First-principles data

| Formula | Symmetry | expt. | Functional | Result |
|---|---|---|---|---|
| orthorhombic CoF$_{3}$ | C222, orthorhombic | CoF3 (rhombohedral VF3 type, R-3c): ordered moment = 4.4 μB (for Co, neutron diffraction) | r2SCAN+U | largest spin magnetic moment in an atom-centered sphere 3.10 μ_B; relative energy of the lowest-lying non-altermagnetic spin structure (lowest altermagnet taken as zero) -99 meV per magnetic atom |
| monoclinic FeCoSn$_{2}$ | P2/m, monoclinic | - | r2SCAN meta-GGA | largest spin magnetic moment in an atom-centered sphere 2.83 μ_B |
| orthorhombic Fr$_{2}$Co$_{3}$S$_{4}$ | Ibam, orthorhombic | - | r2SCAN+rVV10 | largest spin magnetic moment in an atom-centered sphere 2.25 μ_B; relative energy of the lowest-lying non-altermagnetic spin structure (lowest altermagnet taken as zero) -71 meV per magnetic atom |
| trigonal MgIrF$_{6}$ | P312, trigonal | - | r2SCAN meta-GGA | largest spin magnetic moment in an atom-centered sphere 0.51 μ_B |
| Sc2Ti2Sn2N | I4/mmm | - | r2SCAN meta-GGA | largest spin magnetic moment in an atom-centered sphere 0.38 μ_B |
| monoclinic Sc$_{8}$Fe$_{2}$Al | C2/m, monoclinic | - | r2SCAN meta-GGA | largest spin magnetic moment in an atom-centered sphere 1.92 μ_B |
| Li5MnCl8 | Cmmm | - | r2SCAN+U | largest spin magnetic moment in an atom-centered sphere 3.79 μ_B |
| tetragonal CoPt$_{5}$P | P4/mmm, tetragonal | - | r2SCAN meta-GGA | largest spin magnetic moment in an atom-centered sphere 2.43 μ_B |